First-principles data

formula & space group & case & theory & remark & substitution energy [eV] \\
\hline
Ti$_2$CrGe$_2$ & P4/mbm, tetragonal & tantalum on the titanium site, substitution level 1/12 & r²SCAN & - & 0.72 \\
Ta7Mo & P2/m & Nb substituting for Ta (site 2 of 4), 1 in 28 & PET-OMat-S (machine-learned potential) & - & 0.04 \\
RuSi$_4$P$_4$ & P1, triclinic & tin on the phosphorus site (site 4 of 4), substitution level 1/24 & PBEsol & - & 2.71 \\
ScInGaN3 & P3m1 & Y substituting for Sc (site 2 of 2), 1 in 6 & r²SCAN & - & 0.75 \\
Pb5Se2Te3 & Fmmm & In substituting for Pb (next to 5 Se and 1 Te), 1 in 15 & HSE06 & doubtful: it includes the strain energy of another functional's geometry & 0.63 \\
IrZrHf$_2$N & Cmcm, orthorhombic & lead on the iridium site, substitution level 1/6 & r2SCAN+SOC & - & 2.64 \\
Nb$_6$CN$_5$ & P-6m2, hexagonal & oxygen on the nitrogen site (site 2 of 3), substitution level 1/20 & PBEsol & - & -1.27 \\
BaSe2S & P-421m & K substituting for Ba, 1 in 8 & LDA & doubtful: it includes the strain energy of another functional's geometry & 2.92 \\